Computed values

PtSTe [Pm, monoclinic], chlorine atom occupying a sulfur lattice site (site 3 of 4), 1 in every 16 substituted
functional: HSEsol
electronic density of states near the Fermi level (within about 0.4 eV): 0.240 states/eV per atom